Computed values

[r2SCAN molecular dynamics] Si0.5Ge0.5(100)-(2×1):H surface with one H bonded to each dimer atom, recoil ejection of GeH from the surface, GeH with 3 Ge-Si bonds to the surface given a translational kick straight out along the normal, its Ge starting 1.49 Å under the highest atom, in a 1.22 nm² cell at 0 K (remark: not checked against measurements): outward translational energy of desorbed GeH (estimated, 9.832 eV recoil) = 0.33 eV, outward translational energy of desorbed GeH (estimated, 11.63 eV recoil) = 2.87 eV